Calculated properties

Sc<sub>2</sub>Se<sub>3</sub> in R-3, No. 148 was studied in PET-OMat-S (machine-learned potential) (remark: without LO-TO splitting), where its highest Γ-point phonon frequency equals 300 cm^-1.